DFT results

Calculations on Zr on C's site in 3C-SiC (F-43m) (neutral, Zr relaxed off the site, like an interstitial beside a vacancy, 1e20 defects/cm³, 300 K, relaxation-time approximation) with HSE06 (partly with r2SCAN force constants) + T-matrix and Boltzmann transport (remark: the same calculation in r2SCAN missed its lab check; may not be converged in the phonon mesh; from a small supercell, whose images affect the defect strongly) yield a phonon frequency (below which 50% of the heat is carried) of 1.9 THz and a phonon mean free path (below which 50% of the heat is carried) of 2700 nm.

Calculations on the Re_Ge defect in zinc blende GeSi (F-43m) (modeled as ordered, q = -1 defects at 1E20/cm³, 300 K, single-mode relaxation-time approximation, no phonon scattering by electrons or holes) with r2SCAN + T-matrix and Boltzmann transport (remark: this method missed its lab check on dopants that give free carriers; the real, disordered material conducts heat much less well) yield a phonon frequency (below which 50% of the heat is carried) of 1.6 THz and a phonon mean free path (below which 50% of the heat is carried) of 490 nm.

With r2SCAN + T-matrix and Boltzmann transport, we obtain for the Sb_Al defect in wurtzite aluminium nitride (BTE-RTA, T = 300 K, q = +2, n_def = 1e20 cm⁻³, carrier-phonon scattering not included) (remark: this method missed its lab check on dopants that give free carriers; the defect's scattering is probably a little low) a phonon frequency (below which 50% of the heat is carried) of 5.5 THz and a phonon mean free path (below which 50% of the heat is carried) of 91 nm.

Calculations on Er on In's site in bixbyite In2O3 (Ia-3) (C2-symmetric In site, neutral, 1e20 defects/cm³, 300 K, relaxation-time approximation) with PBEsol (partly with r2SCAN force constants) + T-matrix and Boltzmann transport (remark: the same calculation in r2SCAN missed its lab check) yield a phonon frequency (below which 50% of the heat is carried) of 1.5 THz and a phonon mean free path (below which 50% of the heat is carried) of 120 nm.

Calculations on the W_B defect in cubic boron monophosphide (charge state +1, 2 unpaired electrons, free-carrier scattering neglected, defect concentration 1 × 10²⁰ cm⁻³, T = 300 K, RTA) with PBEsol (partly with r2SCAN force constants) + T-matrix and Boltzmann transport (remark: the same calculation in r2SCAN missed its lab check on dopants that give free carriers; leaves out scattering by the defect's spin or reorientation; from a small supercell, whose images affect the defect strongly) yield a phonon frequency (below which 50% of the heat is carried) of 5.7 THz and a phonon mean free path (below which 50% of the heat is carried) of 79 nm.

With r2SCAN + T-matrix and Boltzmann transport, we obtain for the Sc_Mg defect in B1 magnesia (BTE-RTA, T = 300 K, q = +1, n_def = 1e20 cm⁻³, carrier-phonon scattering not included) (remark: this method missed its lab check on dopants that give free carriers; the defect's scattering is probably a little low) a phonon frequency (below which 50% of the heat is carried) of 6.2 THz and a phonon mean free path (below which 50% of the heat is carried) of 38 nm.

Calculations on interstitial B in zinc-blende InP (F-43m) (charge +1, no free-carrier scattering, 1e20 defects/cm³, 300 K, relaxation-time approximation) with r2SCAN + T-matrix and Boltzmann transport (remark: this method missed its lab check on dopants that give free carriers; the defect's scattering is probably a little low) yield a phonon frequency (below which 50% of the heat is carried) of 0.89 THz and a phonon mean free path (below which 50% of the heat is carried) of 500 nm.

With HSE06 (partly with r2SCAN force constants) + T-matrix and Boltzmann transport, we obtain for the N_C defect in cubic diamond (carbon) (neutral charge state, 1 unpaired electron, defect concentration 1 × 10²⁰ cm⁻³, T = 300 K, RTA) (remark: the same calculation in r2SCAN missed its lab check; leaves out scattering by the defect's spin or reorientation; from a small supercell, whose images affect the defect strongly) a phonon frequency (below which 50% of the heat is carried) of 7.5 THz and a phonon mean free path (below which 50% of the heat is carried) of 1200 nm.

Calculations on interstitial Mg in ZnInGaO4 (R3m) (ordered model, charge +2, no free-carrier scattering, 1e20 defects/cm³, 300 K, relaxation-time approximation) with HSE06 (partly with r2SCAN force constants) + T-matrix and Boltzmann transport (remark: the same calculation in r2SCAN missed its lab check on dopants that give free carriers; the defect's scattering is probably a little low; the real, disordered material conducts heat much less well) yield a phonon frequency (below which 50% of the heat is carried) of 1.4 THz and a phonon mean free path (below which 50% of the heat is carried) of 280 nm.

Calculations on the Mg_Ga defect in zinc blende gallium(III) arsenide (BTE-RTA, T = 300 K, q = -1, n_def = 1e20 cm⁻³, carrier-phonon scattering not included) with r2SCAN + T-matrix and Boltzmann transport (remark: this method missed its lab check on dopants that give free carriers; the defect's scattering is probably a little low) yield a phonon frequency (below which 50% of the heat is carried) of 1.6 THz and a phonon mean free path (below which 50% of the heat is carried) of 180 nm.

Calculations on the Ge_Al defect in sapphire (aluminium oxide) (charge state -3, off-center Ge, free-carrier scattering neglected, defect concentration 1×10²⁰ cm⁻³, 300 K, RTA) with PBEsol (partly with r2SCAN force constants) + T-matrix and Boltzmann transport (remark: the same calculation in r2SCAN missed its lab check on dopants that give free carriers; the defect's scattering is probably a little low; may not be converged in the phonon mesh) yield a phonon frequency (below which 50% of the heat is carried) of 4.1 THz and a phonon mean free path (below which 50% of the heat is carried) of 32 nm.

Calculations on the Zn_i defect in diamond cubic elemental silicon (q = +1, 1 unpaired spin, defect density 1e20 cm⁻³, RTA at 300 K without phonon-carrier scattering) with HSE06 (partly with r2SCAN force constants) + T-matrix and Boltzmann transport (remark: the same calculation in r2SCAN missed its lab check on dopants that give free carriers; leaves out scattering by the defect's spin or reorientation) yield a phonon frequency (below which 50% of the heat is carried) of 1.5 THz and a phonon mean free path (below which 50% of the heat is carried) of 1500 nm.

With r2SCAN + T-matrix and Boltzmann transport, we obtain for Si on B's site in BN (F-43m) (charge +1, no free-carrier scattering, 1e20 defects/cm³, 300 K, relaxation-time approximation) (remark: this method missed its lab check on dopants that give free carriers; the defect's scattering is probably a little low) a phonon frequency (below which 50% of the heat is carried) of 7.7 THz and a phonon mean free path (below which 50% of the heat is carried) of 380 nm.

With HSE06 (partly with r2SCAN force constants) + T-matrix and Boltzmann transport, we obtain for the F_i defect in wurtzite beryllia (BTE-RTA, T = 300 K, q = -1, n_def = 1e20 cm⁻³, carrier-phonon scattering not included) (remark: the same calculation in r2SCAN missed its lab check on dopants that give free carriers; the defect's scattering is probably a little low) a phonon frequency (below which 50% of the heat is carried) of 6.4 THz and a phonon mean free path (below which 50% of the heat is carried) of 63 nm.

Calculations on F on As's site in zinc-blende InAs (F-43m) (neutral, F relaxed off the site, like an interstitial beside a vacancy, 1e20 defects/cm³, 300 K, relaxation-time approximation) with r2SCAN + T-matrix and Boltzmann transport (remark: this method missed its lab check; the host's gap nearly or wholly closes in this functional; rough, as a distortion around the defect is nearly unstable) yield a phonon frequency (below which 50% of the heat is carried) of 0.73 THz and a phonon mean free path (below which 50% of the heat is carried) of 300 nm.

Calculations on V_P in cubic gallium(III) phosphide (BTE-RTA, T = 300 K, q = +1, n_def = 1e20 cm⁻³, carrier-phonon scattering not included) with PBEsol (partly with r2SCAN force constants) + T-matrix and Boltzmann transport (remark: the same calculation in r2SCAN missed its lab check on dopants that give free carriers; the defect's scattering is probably a little low; a lower structure may have been missed; this charge state may not be the stable one; rough, as an atom is too loosely held to be harmonic) yield a phonon frequency (below which 50% of the heat is carried) of 2.1 THz and a phonon mean free path (below which 50% of the heat is carried) of 49 nm.